Ta at the Σ9 (221)[1-10] symmetric tilt grain boundary in bcc Mo, 1.12 solute atoms per nm²
functional: RPBE
remark: the same calculation in r2SCAN missed its lab check
segregation energy from its most stable site in bulk Mo (negative if bound) (most stable site): -0.34 eV